Simulation summary

- Sn-O bond breaking by HF(aq) in SnO2 modeled as a Sn(OH)3-OSn(OH)3 cluster, 6 additional explicit waters, etchant concentration 1 mol/L, via initial coordination of the entering group to the metal: ωB97M-V/SMD//B3LYP-D4 (remark: this method missed its lab check; the vibrations don't confirm a saddle; the metal has fewer neighbors than in many solids, so may react far more easily than its film; the metal may hold too few waters; ωB97M-V's barriers on metals are below measured ones; forms with a further bridge, which can be much lower, were left out) gas-phase ΔE_el part of the activation Gibbs energy at 25 °C 15.1 kJ/mol, ΔΔG‡_solv (continuum model, 25 °C) 43.3 kJ/mol, ZPE contribution to ΔG‡ at 25 °C -2.1 kJ/mol, thermal enthalpy contribution to ΔG‡ at 25 °C -1.6 kJ/mol, entropy correction (-TΔS) to the Gibbs activation energy at 25 °C 1.7 kJ/mol
- Si-O bond breaking by H3PO4(aq) in SiO2 modeled as a Si(OSiH3)(OH)2-OSiH3 cluster, 4 additional explicit water molecules, 1 M etchant, associative mechanism: ωB97M-V/SMD//B3LYP-D4 (remark: this method missed its lab check) gas-phase ΔE_el part of the activation Gibbs energy at 25 °C 7.6 kJ/mol, ΔΔG‡_solv (continuum model, 25 °C) -17.5 kJ/mol, ZPE contribution to ΔG‡ at 25 °C 14.9 kJ/mol, thermal enthalpy contribution to ΔG‡ at 25 °C -2.7 kJ/mol, entropy correction (-TΔS) to the Gibbs activation energy at 25 °C 65.4 kJ/mol
- the aqueous cleavage of the Si-Ge bond of SiH(GeH3)2-GeH3 (a cluster model of SiGe) by OH⁻ with N(CH3)4⁺, 3 further explicit waters, etchant at 1 mol/L, its parts already together, associative path: ωB97M-V/SMD//B3LYP-D4 (remark: this method missed its lab check; ωB97M-V's barriers for Ge and SiGe are far above those from measured etch rates) gas-phase ΔE_el part of the activation Gibbs energy at 25 °C -97.5 kJ/mol, ΔΔG‡_solv (continuum model, 25 °C) 76.7 kJ/mol, ZPE contribution to ΔG‡ at 25 °C 8.7 kJ/mol, thermal enthalpy contribution to ΔG‡ at 25 °C -0.9 kJ/mol, entropy correction (-TΔS) to the Gibbs activation energy at 25 °C 60.2 kJ/mol
- wet-etch reaction in which aqueous HF2⁻ breaks the Si-Si bond of silicon modeled as a SiH(SiH3)2-SiH3 cluster, no additional explicit waters, 1 M etchant, direct pathway without adduct formation: ωB97M-V/SMD//B3LYP-D4 (remark: this method missed its lab check; B3LYP-D4 and ωB97M-V disagree, so the saddle may be misplaced; a lower path may exist; with so few waters the barrier may be far off) gas-phase ΔE_el part of the activation Gibbs energy at 25 °C -76.2 kJ/mol, ΔΔG‡_solv (continuum model, 25 °C) 119.3 kJ/mol, ZPE contribution to ΔG‡ at 25 °C 3.3 kJ/mol, thermal enthalpy contribution to ΔG‡ at 25 °C 2.5 kJ/mol, entropy correction (-TΔS) to the Gibbs activation energy at 25 °C 34.6 kJ/mol
- Si-N bond-breaking reaction in wet etching of silicon nitride (modeled as a Si(OH)F2-NHSiH3 cluster) by aqueous HF2⁻ with NH4⁺, reactants plus 3 explicit H2O, preformed etchant complex conc. 1 M, associative mechanism: ωB97M-V/SMD//B3LYP-D4 (remark: this method missed its lab check; ωB97M-V's Si-N barriers are far below those from measured etch rates) gas-phase ΔE_el part of the activation Gibbs energy at 25 °C -16.4 kJ/mol, ΔΔG‡_solv (continuum model, 25 °C) -24.9 kJ/mol, ZPE contribution to ΔG‡ at 25 °C 12.2 kJ/mol, thermal enthalpy contribution to ΔG‡ at 25 °C -1.2 kJ/mol, entropy correction (-TΔS) to the Gibbs activation energy at 25 °C 57.1 kJ/mol
- breaking of the Hf-O bond by HCl(aq) in hafnium silicate modeled as the cluster Hf(OH)3-OSi(OH)3, microsolvated by 3 additional H2O, c(preassociated etchant) = 1 mol/L, entering ligand first adds to the metal center: ωB97M-V/SMD//B3LYP-D4 (remark: this method missed its lab check; the metal has fewer neighbors than in many solids, so may react far more easily than its film; the metal may hold too few waters; ωB97M-V's barriers on metals are below measured ones; forms with a further bridge, which can be much lower, were left out) gas-phase ΔE_el part of the activation Gibbs energy at 25 °C -32.4 kJ/mol, ΔΔG‡_solv (continuum model, 25 °C) 85.3 kJ/mol, ZPE contribution to ΔG‡ at 25 °C 6.9 kJ/mol, thermal enthalpy contribution to ΔG‡ at 25 °C -6.5 kJ/mol, entropy correction (-TΔS) to the Gibbs activation energy at 25 °C 15.3 kJ/mol
- aqueous Si–O hydrolysis (cluster: SiF3-OSi(OH)3, model for: SiO2, reagent: H2O, assisting species: HF), 3 additional explicit water molecules, 1 M etchant, associative mechanism: ωB97M-V/SMD//B3LYP-D4 (remark: this method missed its lab check; another of the molecules may react from a side branch more easily) gas-phase ΔE_el part of the activation Gibbs energy at 25 °C 58.4 kJ/mol, ΔΔG‡_solv (continuum model, 25 °C) -98.7 kJ/mol, ZPE contribution to ΔG‡ at 25 °C 13.4 kJ/mol, thermal enthalpy contribution to ΔG‡ at 25 °C -5.5 kJ/mol, entropy correction (-TΔS) to the Gibbs activation energy at 25 °C 68.9 kJ/mol
- aqueous cleavage of the Ge-Ge bond of GeH2(OH)-GeH3 (a cluster model of germanium) by F⁻ with NH4⁺, reactants plus 3 explicit H2O, preformed etchant complex conc. 1 M, associative mechanism: ωB97M-V/SMD//B3LYP-D4 (remark: this method missed its lab check; ωB97M-V's barriers for Ge and SiGe are far above those from measured etch rates) gas-phase ΔE_el part of the activation Gibbs energy at 25 °C 37.6 kJ/mol, ΔΔG‡_solv (continuum model, 25 °C) 45.6 kJ/mol, ZPE contribution to ΔG‡ at 25 °C -9.4 kJ/mol, thermal enthalpy contribution to ΔG‡ at 25 °C 0.4 kJ/mol, entropy correction (-TΔS) to the Gibbs activation energy at 25 °C 51.4 kJ/mol
- Zr-O hydrolysis step in acidic wet etching of ZrO2 (modeled by the Zr(OH)3-OZr(OH)3 cluster) with aqueous H3O⁺, 3 extra explicit H2O, [etchant] = 1 M, hydrolysis pathway: ωB97M-V/SMD//B3LYP-D4 (remark: this method missed its lab check; the metal has fewer neighbors than in many solids, so may react far more easily than its film; the metal may hold too few waters; ωB97M-V's barriers on metals are below measured ones; forms with a further bridge, which can be much lower, were left out) gas-phase ΔE_el part of the activation Gibbs energy at 25 °C 39.3 kJ/mol, ΔΔG‡_solv (continuum model, 25 °C) 13.5 kJ/mol, ZPE contribution to ΔG‡ at 25 °C -1.7 kJ/mol, thermal enthalpy contribution to ΔG‡ at 25 °C -3.5 kJ/mol, entropy correction (-TΔS) to the Gibbs activation energy at 25 °C 5.9 kJ/mol
- aqueous Ge–Si hydrolysis (cluster: GeH(OH)2-SiH3, model for: SiGe, reagent: H2O, assisting species: NH3), 3 additional explicit water molecules, 1 M etchant, associative mechanism: ωB97M-V/SMD//B3LYP-D4 (remark: this method missed its lab check; ωB97M-V's barriers for Ge and SiGe are far above those from measured etch rates) gas-phase ΔE_el part of the activation Gibbs energy at 25 °C 63.5 kJ/mol, ΔΔG‡_solv (continuum model, 25 °C) -10.5 kJ/mol, ZPE contribution to ΔG‡ at 25 °C 10.2 kJ/mol, thermal enthalpy contribution to ΔG‡ at 25 °C -3.0 kJ/mol, entropy correction (-TΔS) to the Gibbs activation energy at 25 °C 59.4 kJ/mol
- Si-O hydrolysis step in acidic wet etching of SiO2 (modeled by the SiF3-OSiH3 cluster) with aqueous H3O⁺, without additional explicit water molecules, etchant 1 mol L⁻¹, associative route: ωB97M-V/SMD//B3LYP-D4 (remark: this method missed its lab check; with so few waters the barrier may be far off) gas-phase ΔE_el part of the activation Gibbs energy at 25 °C -72.6 kJ/mol, ΔΔG‡_solv (continuum model, 25 °C) 141.7 kJ/mol, ZPE contribution to ΔG‡ at 25 °C 2.7 kJ/mol, thermal enthalpy contribution to ΔG‡ at 25 °C -2.3 kJ/mol, entropy correction (-TΔS) to the Gibbs activation energy at 25 °C 40.3 kJ/mol
- NH3-assisted hydrolysis of the Si–Si bond in the silicon cluster model Si(SiH3)2F-SiH3 in aqueous solution, 3 additional explicit water molecules, 1 M etchant, associative mechanism: ωB97M-V/SMD//B3LYP-D4 (remark: this method missed its lab check) gas-phase ΔE_el part of the activation Gibbs energy at 25 °C 25.1 kJ/mol, ΔΔG‡_solv (continuum model, 25 °C) -46.3 kJ/mol, ZPE contribution to ΔG‡ at 25 °C 9.1 kJ/mol, thermal enthalpy contribution to ΔG‡ at 25 °C -1.8 kJ/mol, entropy correction (-TΔS) to the Gibbs activation energy at 25 °C 59.7 kJ/mol
- silicon nitride wet-etch step in which H2O cleaves the Si-N bond of the model cluster Si(NH2)3-NH2 in aqueous solution, extra explicit H2O: 2, medium: pure water, mechanism: associative: ωB97M-V/SMD//B3LYP-D4 (remark: this method missed its lab check; ωB97M-V's Si-N barriers are far below those from measured etch rates) gas-phase ΔE_el part of the activation Gibbs energy at 25 °C 13.6 kJ/mol, ΔΔG‡_solv (continuum model, 25 °C) 11.9 kJ/mol, ZPE contribution to ΔG‡ at 25 °C 9.8 kJ/mol, thermal enthalpy contribution to ΔG‡ at 25 °C -3.7 kJ/mol, entropy correction (-TΔS) to the Gibbs activation energy at 25 °C 48.3 kJ/mol
- the aqueous cleavage of the Si-O bond of SiF3-OSi(NH2)3 (a cluster model of silicon oxynitride) by water (helped by H3PO4), 3 further explicit waters, etchant at 1 mol/L, associative path: ωB97M-V/SMD//B3LYP-D4 (remark: this method missed its lab check; another of the molecules may react from a side branch more easily) gas-phase ΔE_el part of the activation Gibbs energy at 25 °C 27.7 kJ/mol, ΔΔG‡_solv (continuum model, 25 °C) 15.9 kJ/mol, ZPE contribution to ΔG‡ at 25 °C -8.9 kJ/mol, thermal enthalpy contribution to ΔG‡ at 25 °C -5.7 kJ/mol, entropy correction (-TΔS) to the Gibbs activation energy at 25 °C 12.0 kJ/mol
- the aqueous cleavage of the B-N bond of B(NH2)(OH)-NHB(NH2)2 (a cluster model of boron nitride) by HF, 3 further explicit waters, etchant at 1 mol/L, associative path: ωB97M-V/SMD//B3LYP-D4 (remark: this method missed its lab check; probably overstates the barrier, as another protonated group would leave first) gas-phase ΔE_el part of the activation Gibbs energy at 25 °C 86.0 kJ/mol, ΔΔG‡_solv (continuum model, 25 °C) -36.9 kJ/mol, ZPE contribution to ΔG‡ at 25 °C -7.2 kJ/mol, thermal enthalpy contribution to ΔG‡ at 25 °C 1.1 kJ/mol, entropy correction (-TΔS) to the Gibbs activation energy at 25 °C -4.3 kJ/mol
- the aqueous cleavage of the Si-O bond of Si(OH)2-O in the ring Si(OH)2O(SiH2O)3 (a cluster model of SiO2) by HF with H3PO4, 3 further explicit waters, etchant at 1 mol/L, its parts already together, associative path: ωB97M-V/SMD//B3LYP-D4 (remark: this method missed its lab check) gas-phase ΔE_el part of the activation Gibbs energy at 25 °C -20.7 kJ/mol, ΔΔG‡_solv (continuum model, 25 °C) 0.0 kJ/mol, ZPE contribution to ΔG‡ at 25 °C 12.7 kJ/mol, thermal enthalpy contribution to ΔG‡ at 25 °C -3.4 kJ/mol, entropy correction (-TΔS) to the Gibbs activation energy at 25 °C 67.8 kJ/mol